Calculated properties

Formula & Symmetry & System & Functional & Remark & Result \\
\hline
Ac2SeSBr2 & P-4m2, No. 115 & - & PBEsol+SOC & - & energy of formation -2.14 eV/atom \\
NiTiAl2 & P3m1, No. 156 & - & DFT-HSE06 & - & energy of formation -0.17 eV/atom \\
KInS2 & R3m, No. 160 & - & TPSSh & - & calculated band gap 2.89 eV \\
YRh2GeAs & I4mm, No. 107 & - & MACE-MPA-0 (machine-learned potential) & without LO-TO splitting & top optical phonon 255 cm-1 \\
Ba2Sc2AsP & Imma, No. 74 & - & DFT-PBEsol & - & energy of formation -0.98 eV/atom \\
YAgTe2 & P3m1 & - & DFT-HSE06 & - & calculated smallest direct gap 2.436 eV \\
BaMnWO6 & P312 & +2% uniaxial strain along [11-20], other dimensions held & PBEsol+U & - & largest spin moment on one atom 3.138 μB \\
ordered Cd0.5Zn0.5Te & R3m, No. 160 & - & DFT-r2SCAN & - & lowest optical phonon at the zone centre (negative if imaginary) 25.30 cm⁻¹ \\